DFT-PBEsol run on polar Pca2₁ phase of HfO2 with 6.25 cat.% Y and compensating vacancies on 1.56% of O sites, (111)-oriented film at -2% biaxial strain, single Hf30Y2O63 special quasirandom structure, lowest unconstrained polarization-switching path found for 32 formula units (remark: not checked against measurements) finished: polarization reversal barrier = 33.3 meV per formula unit
r²SCAN+rVV10 run on polar Pca2₁ phase of Hf0.25Zr0.75O2 with 6.25 cat.% Y and compensating vacancies on 1.56% of O sites, stress-free, single Zr23Hf7Y2O63 special quasirandom structure, collective polarization reversal through the nonpolar tetragonal intermediate (remark: not checked against measurements) finished: polarization reversal barrier = 36.4 meV per formula unit, total energy change on polarization reversal with the dopant configuration frozen = 14.7 meV per formula unit, ½ΔP on switching, c-axis component = 48.4 μC/cm²
DFT-PBEsol run on polar orthorhombic (Pca21) ZrO2 with Be on 3.12% of the cation sites and compensating vacancies on 1.56% of the O sites, (111) film at -2% biaxial strain, one quasi-random Zr31BeO63 cell, uniform polarization reversal with oxygen crossing the cation planes, through Pbcm (remark: not checked against measurements) finished: polarization reversal barrier = 116.5 meV per formula unit, total energy change on polarization reversal with the dopant configuration frozen = 5.8 meV per formula unit, ½ΔP on switching, c-axis component = 71.5 μC/cm²
HSE06 on r²SCAN+rVV10 geometries run on V/N co-substituted polar orthorhombic ZrO2, V at 6.25% of the cation sublattice and N at 3.12% of the anion sublattice, all stresses relaxed to zero, one SQS model Zr30V2O62N2, homogeneous (not domain-wall) switching with polar and spacer layers swapped (remark: not checked against measurements) finished: polarization reversal barrier = 30.9 meV per formula unit